Crystal  Space group  Theory  Elastic Debye temperature [K]
SrHOI  No. 186  DFT (PBEsol)  209.2
Rb3NbS2Te2  Fmm2  HISS  124.7
palladium platinum germanide (PdPtGe)  No. 119  DFT (PBEsol)  249.1
In₂Ga₂N₃As  No. 8  PET-OMat-S (machine-learned potential)  350.8
cadmium tin telluride (CdSnTe₂)  No. 123  DFT (r2SCAN)  203.2
La₄PS₃  No. 139  DFT (PBEsol)  324.4
HfZrTi6Mn4  I4/mmm  hybrid DFT (HSE06)  410.9
Ta-Ti-Nb-V compound TaTiNb₅V₅  No. 10  PET-OMAD-S (machine-learned potential)  219.3